Crystal	Space group	System	Method	Result
Ti$_6$Hf$_2$C$_5$	#8	-	HSE06	N(E) within ~0.4 eV of E$_F$ 0.339 states/eV per atom
Ge2Si5C	Amm2	neutral O interstitial, 32-atom cell	r²SCAN	N(E) within ~0.4 eV of E$_F$ 0.061 states/eV per atom
CrMoC	#156	neutral Vac$_\text{Cr}$ defect, 27-atom cell	HSE06	N(E) within ~0.4 eV of E$_F$ 0.449 states/eV per atom
PdTiMg	#129	Nb$_\text{Ti}$ defect, 1 in 8	HSE06	N(E) within ~0.4 eV of E$_F$ 0.432 states/eV per atom
Pd2AgZn	Fm-3m	neutral Ag-on-Pd antisite, 32-atom cell	r2SCAN+SOC	N(E) within ~0.4 eV of E$_F$ 0.247 states/eV per atom
Zn$_3$CuSc$_3$Si$_2$	#157	Ga$_\text{Si}$ defect, 1 in 6	r²SCAN	N(E) within ~0.4 eV of E$_F$ 0.296 states/eV per atom
Al$_4$ZnAg$_3$Ba$_2$	#115	neutral Ba$_\text{i}$ defect, 30-atom cell	r2SCAN+SOC	N(E) within ~0.4 eV of E$_F$ 0.473 states/eV per atom
CuPdPtCo	#99	Ga$_\text{Cu}$ defect, 1 in 8	r2SCAN+rVV10	N(E) within ~0.4 eV of E$_F$ 0.667 states/eV per atom; electron spin polarization in an energy window around E$_F$ -52.65 %; total magnetization of the cell 20.65 μB; largest local magnetic moment (spin contribution) 2.226 μB
LaIrCoP2	I-4m2	-	vdW-DF	N(E) within ~0.4 eV of E$_F$ 0.696 states/eV per atom
Pt$_3$Zr$_5$	#193	Nb$_\text{Zr}$ defect (8-fold site), 1 in 20	MS-PBEl	N(E) within ~0.4 eV of E$_F$ 0.963 states/eV per atom
Hf5Ta2C7	C2/m	N substituting for C (site 4 of 4), 1 in 21	GGA-PBEsol	N(E) within ~0.4 eV of E$_F$ 0.231 states/eV per atom
InCuMg$_4$	#15	Zn$_\text{Mg}$ defect (13-fold site), 1 in 16	optB88-vdW	N(E) within ~0.4 eV of E$_F$ 0.368 states/eV per atom